We ran PW91 on the Sn_i^× defect in stannite-type copper cadmium tin selenide (32-atom simulation cell, with respect to the elemental phases) (remark: doubtful: it includes the strain energy of another functional's geometry) and found that its defect formation energy is 2.4 eV.
We ran GGA-PBEsol on a (100) slab of trisodium orthovanadate (Na3VO4) (#121) (t_film = 5.0 Å) and found that its VBM depth below vacuum is 4.6 eV.
We ran MS2 on the v_Sn^× defect in SnSi2C3 (#156) (supercell of 24 atoms) (remark: doubtful: the moment doesn't fit the electron count, so bands are partly filled on this k-mesh) and found that its total spin magnetic moment of the cell is 1.124 μ_B and its highest spin magnetic moment among all atomic sites is 0.235 μ_B.
When ordered Zr0.5Ti0.5O2 (#11) is calculated with GGA-PBEsol, the volume is 11 Å³/atom.
When the Se_Te^× defect in ordered ZnTe0.25Se0.75 (#215) (supercell of 32 atoms) is calculated with AM05, the calculated largest gap near EF is 1.010 eV and the calculated energy separation between the highest filled and lowest empty states is 1.010 eV.
We ran GGA-PBE on the rock-salt hafnium(IV) carbide(110) surface (t_film = 8.2 Å) and found that its ⟨dNN⟩ is 2.251 angstrom, its extent of the slab's atomic coordinates along the surface normal is 6.481 angstrom and its shortest nearest-neighbor distance is 2.192 angstrom.
When the (001) surface of AlTaO4 (C2/m) (18.4 Å film) is calculated with r2SCAN+D3(BJ)-ATM, the calculated lowest direct band-gap energy E_dir is 4.450 eV.
When CuPt-ordered Ga2AsSb (R3m) is calculated with DFT-LDA, the density of states within about 0.4 eV of the Fermi energy is 0.044 states/eV per atom.